DFT results

Compound	Symmetry	Method	Magnetic moment [μB/atom]
iron nickel tungsten oxide (FeNiW$_{2}$O$_{8}$)	No. 12	PBE+U	0.50